Computed values

Formula  Symmetry  System  Functional  Remark  Result
alpha-GeTe  R3m  Co on Ge's site  r²SCAN+rVV10 with HSE06 band edges  spin-orbit coupling matters here, and is left out; less sure for a partly filled d or f shell; this method missed its lab check  charge-state transition level (1-/0) referenced to the VBM 0.06 eV; charge-state transition level (1-/0) under the CBM 0.66 eV
bare TiN(100)  -  tricarbonyl(trimethylenemethane)ruthenium adsorbed on a full inhibitor layer of N,N-dimethylaniline (bound by PhNMe2 → C8H10N* + ½ H2; 2.2 per nm²), 1.78 nm² cell  transition-state theory on r²SCAN+rVV10  not checked against measurements; its electronic state is in doubt; with estimated vibrations  E$_{a}$(molecular desorption, 250 °C) in the Arrhenius rate law 0.48 eV; log10 of the desorption prefactor of the molecularly adsorbed species in s⁻¹ at 250 °C 17.6; log10 of the rate coefficient for molecular desorption in s⁻¹ at 150 °C 11.8; log10 of the rate coefficient for molecular desorption in s⁻¹ at 250 °C 12.9
amorphous InGaZnO4 (cooled at 270 K/ps)  -  O atom (bonded to 1 In, 1 Ga and 1 Zn; 2.95 Å from the defect) at interstitial H (charge -1; as H on metal; nearest metals In at 1.7 Å, Zn at 3.0 Å, Ga at 3.2 Å, Zn at 3.4 Å and Zn at 3.5 Å)  DFT (r2SCAN)  not checked against measurements; a learned potential made the glass; usually not the lowest form at this charge; without the cell's charged background, about 0.2 eV higher per unit of positive charge; with the core hole its sign may differ  initial-state chemical shift of the O 1s binding energy from its mean in the defect-free film -0.24 eV; initial-state chemical shift of the O 1s XPS binding energy from the same atom's defect-free value -0.33 eV
PtSi  Pnma, orthorhombic  hop of a host Pt atom into an adjacent Pt vacancy, migration path of 2.9 Å, initial-to-final site vector (0.01, -0.5, -0.38) in crystal coordinates  r²SCAN + a wind-force scattering model  this method missed its lab check; the crystal distorts easily, so it may depend on the cell; its sign is often wrong in transition metals  K (= Z*$_{w}$·ρ, j ∥ jump direction, negative along the electron flow) -275 μΩ-cm
RuAl  Pm$\bar{3}$m, cubic  freestanding 1.12 nm (111) film, thickness 13 atomic layers, two Al-terminated surfaces, plus an ordered top-side H adlayer, areal density 6.5 at./nm²  RPBE on rescaled r²SCAN geometries  -  density of states at the Fermi energy per conductor atom 1.04 states/(eV atom)
gaseous Ru(OMe)3  -  name: trimethoxoruthenium  binary-encounter-Bethe (BEB) theory on Hartree-Fock orbitals with an ωB97M-V threshold  not checked against measurements; its ionization threshold is unsure; Hartree-Fock's electronic state may differ from DFT's  Maxwellian EII rate coefficient at kT_e = 2 eV 3e-16 m³/s; Maxwellian EII rate coefficient at kT_e = 3 eV 2.5e-15 m³/s; Maxwellian EII rate coefficient at kT_e = 5 eV 1.8e-14 m³/s; Maxwellian EII rate coefficient at kT_e = 10 eV 1e-13 m³/s
reaction Al(C2H5)2(Cp)* → Al(C2H5)2* + (Cp)* on Al-terminated θ-CuAl2(001)  -  -  RPBE//rev-vdW-DF2  -  E$_{TS}$ − E(gas-phase reactant) 0.67 eV
gas-phase reaction NiI2 + H2 → NiHI + HI  -  -  ωB97M(2)//PBE0-D3(BJ)  not checked against measurements; the saddle lies below the separated products; oxidative addition wasn't searched  Δ‡H (one step, 298 K, from separated reactants) 134.8 kJ mol⁻¹